| formula | case | theory | remark | result |
|---|---|---|---|---|
| bare, unpassivated (110) NiAl | surface Ni atom (bonded to 6 Al and 4 Ni, and to Cl of the adsorbate; 0.2 Å below the adsorbate-free surface's top heavy atom; one of 2 alike) beside reacted SOCl2 (split into OS (on Al and Ni) and 2 × Cl (on Al and Ni)), surface coverage 1.08 nm⁻² | RPBE ΔSCF on r²SCAN+rVV10 geometries | its lab check passed, but had no case like this; other products may be lower | Ni 2p3/2 core-level binding energy (CLBE, Fermi-level reference, aligned to one measured peak) 852.52 eV; Ni 2p3/2 binding energy shift relative to the substrate peak -0.36 eV |
| clean NiSi(010) slab (Miller indices referred to the Pnma cell with b shortest) | surface Ni atom (bonded to 4 Si, and to S of the adsorbate; level with the adsorbate-free surface's top heavy atom) beside adsorbed atomic S, surface coverage 0.89 nm⁻² | r²SCAN ΔSCF on r²SCAN+rVV10 geometries | its lab check passed, but had no case like this; the thin slab distorts; the surface is metastable, as it has a lower form; its calibration, in a metal, may not carry over; a bond of the surface opens | Ni 2p3/2 core-level binding energy (CLBE, Fermi-level reference, aligned to one measured peak) 853.00 eV |